| formula | symmetry | theory | remark | formation energy from the elements [eV/atom] |
|---|---|---|---|---|
| Ag2Pt3 | P-3m1, trigonal | AM05 | doubtful: it includes the strain energy of another functional's geometry | 0.00 |